First-principles data

Formula	Symmetry	System	Functional	Remark	Result
ramsdellite titanium(IV) oxide	Pnma	substitutional La impurity at the Ti site, substitution level 1/8	r2SCAN+D3(BJ)	-	net spin moment of the cell 1 μB; largest spin moment on one atom 0.444 μB
tetragonal C5 Hf4 Ti1	I4/m	-	SG4	-	computed band gap 0.00 eV
orthorhombic Cd1 Pb1 Se4 Sn2	Pmmm	neutral Cd-on-Sn antisite, 32-atom supercell, referenced to the pure elements	BEEF-vdW	doubtful: it includes the strain energy of another functional's geometry	formation energy -0.17 eV
tetragonal Al3 B2 Ru4	P4/mmm	neutral Al vacancy defect (next to 4 Al, 2 B and 8 Ru), 36-atom supercell, referenced to the pure elements	DFT-HSE06	doubtful: it includes the strain energy of another functional's geometry	formation energy 3.66 eV
monoclinic As1 Ga1 In2 P2	Cm	neutral P-on-As antisite, simulation box of 36 atoms	DFT-HSE06	-	computed widest gap near the Fermi level 1.240 eV; computed gap between filled and empty levels 1.240 eV
Sr2Zn4InAl3	C222	Ga substituting for Zn (site 2 of 3), 1 in 12	PET-OMat-S (machine-learned potential)	-	substitution energy -0.34 eV
tetragonal Ag1 Pt1 Y2	P4/mmm	(110) surface plane, thickness t = 7.4 Å	DFT-HSE06	-	work function 3.16 eV
cubic Mg1 Ti1 Zn2	Fm-3m	(110) surface plane, thickness t = 11.1 Å	DFT-PBEsol	-	work function 4.37 eV